| formula | space group | system | theory | remark | result |
|---|---|---|---|---|---|
| K2PuCl6 | C2/m | F substituting for Cl (2-fold site), 1 in 24 | LDA+U | - | net spin magnetic moment per cell 16 μB; maximum local spin moment 3.999 μB |
| IrCoGa₂ | #225 | neutral Hᵢ defect, supercell of 32 atoms | PBEsol | doubtful | net spin magnetic moment per cell 2.517 μB |
| 2H-CuAlO₂ | #194 | Ru_Al defect, x_Ru = 25% | LDA | doubtful | net spin magnetic moment per cell 0.000 μB; maximum local spin moment 0.000 μB |
| MgCd₂Zn₃S₆ | #8 | neutral V_Zn defect (site 1 of 3), supercell of 36 atoms | r2SCAN | doubtful: the moment doesn't fit the electron count, so bands are partly filled on this k-mesh | net spin magnetic moment per cell 1.881 μB; maximum local spin moment 0.264 μB |
| CoNi₂AgAl₄ | #123 | neutral Ni_Ag defect, supercell of 32 atoms | BEEF-vdW | doubtful | net spin magnetic moment per cell 3.216 μB |
| Fe2PtNi | I4/mmm | Al substituting for Fe, 1 in 16 | PBEsol | doubtful | net spin magnetic moment per cell 46.93 μB |
| Y₂ScAlO₆ | #148 | Ti_Sc defect, 1-in-4 replacement | PBEsol+U | - | net spin magnetic moment per cell 1 μB; maximum local spin moment 0.844 μB |
| CrIr₇ | #225 | Pt_Ir defect (next to 12 Ir), 1-in-28 replacement | PBEsol | doubtful | net spin magnetic moment per cell 5.213 μB |
| Ca₅VO₆ | #12 | S_O defect (site 1 of 2), 1-in-24 replacement | PBEsol | not the ground state | net spin magnetic moment per cell 12 μB; maximum local spin moment 2.255 μB |
| orthorhombic Ba2SiO4 | Pnma | H substituting for O (site 2 of 3), 1 in 16 | OFR2 | doubtful | net spin magnetic moment per cell 0.500 μB; maximum local spin moment 0.019 μB |
| LiMgFeO₃ | #5 | neutral V_Mg defect, supercell of 36 atoms | PBEsol | - | net spin magnetic moment per cell 2 μB; maximum local spin moment 3.686 μB |
| BaAgInP₂ | #12 | neutral V_In defect, supercell of 30 atoms | r2SCAN | - | net spin magnetic moment per cell 0.945 μB; maximum local spin moment 0.246 μB |
| GeCu₂O₄ | #15 | F_O defect, 1-in-16 replacement | LDA | doubtful | net spin magnetic moment per cell 0.000 μB; maximum local spin moment 0.000 μB |
| Sn₂PtS₃Se₃ | #156 | Ga_Sn defect (site 1 of 2), x_Ga = 12.5% | vdW-DF | doubtful: the moment doesn't fit the electron count, so bands are partly filled on this k-mesh | net spin magnetic moment per cell 0.573 μB; maximum local spin moment 0.051 μB |
| calcium titanate-type MgAl₂O₄ | - | Te_Al defect, 1-in-12 replacement | PBEsol | - | net spin magnetic moment per cell 1 μB |
| Na₂Cu₃Ge₄O₁₂ | #2 | Si_Ge defect (5-fold site), 1-in-8 replacement | SOGGA11 | not the ground state; doubtful: the run may have ended in a false, metastable or unconverged electronic or spin state | net spin magnetic moment per cell 4 μB; maximum local spin moment 0.655 μB |
| CsFeF₄ | #129 | Ba_Cs defect (site 2 of 2), 1-in-4 replacement | r2SCAN | not the ground state | net spin magnetic moment per cell 19 μB; maximum local spin moment 4.172 μB |
| Na₅NpO₆ | #12 | neutral V_Na defect (site 2 of 3), supercell of 36 atoms | r2SCAN | - | net spin magnetic moment per cell 1 μB; maximum local spin moment 0.098 μB |
| Ti₃CrCN₃ | #160 | Sn_Ti defect (site 1 of 3), x_Sn = 8.33% | HSEsol | - | net spin magnetic moment per cell 9.017 μB; maximum local spin moment 2.423 μB |
| RbAg₃Te₂ | #2 | Mn_Ag defect (next to 7 Ag and 3 Te), 1-in-18 replacement | r2SCAN | doubtful: the moment doesn't fit the electron count, so bands are partly filled on this k-mesh | net spin magnetic moment per cell 4.25 μB; maximum local spin moment 4.189 μB |
| B3 MgSe | - | Rh_Mg defect, 1-in-27 replacement | r2SCAN | - | net spin magnetic moment per cell 3.001 μB; maximum local spin moment 1.814 μB |
| half-Heusler TiFeTe | - | Cl_Te defect, 1-in-16 replacement | HSE06 | - | net spin magnetic moment per cell 1 μB; maximum local spin moment 1.779 μB |
| CdAs₂ | #98 | Bi_Cd defect, 1-in-8 replacement | BLYP | doubtful: the moment doesn't fit the electron count, so bands are partly filled on this k-mesh | net spin magnetic moment per cell 0.512 μB; maximum local spin moment 0.126 μB |
| Li₂CoGeS₄ | #7 | Te_S defect (site 1 of 4), 1-in-16 replacement | LDA | - | net spin magnetic moment per cell 12 μB; maximum local spin moment 2.227 μB |